Simulation summary

Crystal & Case & Method & Remark & Result \\
\hline
low-density amorphous InGaZnO4 (4.75 g/cm³) & Ga atom (bonded to 4 O; 3.33 Å from the defect) at an O vacancy (charge 0; the missing O was bonded to 2 In, 1 Ga and 1 Zn; nearest metals Zn at 1.8 Å, Ga at 1.9 Å, In at 2.6 Å, In at 2.6 Å and Ga at 3.3 Å) & LAK on r2SCAN geometries & such values missed their lab check; a learned potential made the glass & quadrupole coupling C_Q of ⁷¹Ga -20.9 MHz \\
a-InGaZnO (In:Ga:Zn = 1:1:4) & Ga atom (bonded to 4 O at 1.82 to 1.88 Å) (the higher in coupling of 2 such), defect-free, melt-quenched sample 4 & r2SCAN with semicore states & such values missed their lab check; a learned potential made the glass & quadrupole coupling C_Q of ⁷¹Ga 14.3 MHz \\
gallium zinc oxide (amorphous, 1 Ga per 2 Zn) & Ga atom (bonded to 4 O; 3.44 Å from the defect) at interstitial H (charge -1; as H on metal; nearest metals Zn at 1.6 Å, Zn at 1.7 Å, Zn at 2.9 Å, Ga at 3.0 Å and Zn at 3.2 Å) & LAK on r2SCAN geometries & such values missed their lab check; a learned potential made the glass; usually not the lowest form at this charge & quadrupole coupling C_Q of ⁷¹Ga 15.9 MHz \\
a-InGaZnO (In:Ga:Zn = 2:3:1) & Ga atom (bonded to 4 O; to 5 O without the defect; 2.30 Å from the defect) at an O vacancy (charge 0; the missing O was bonded to 1 In and 3 Ga; nearest metals In at 1.8 Å, Ga at 2.0 Å, Ga at 2.3 Å, Ga at 2.3 Å and Zn at 3.5 Å) & r2SCAN meta-GGA & such values missed their lab check; a learned potential made the glass & quadrupole coupling C_Q of ⁷¹Ga 18.3 MHz; field-gradient asymmetry η 0.19 \\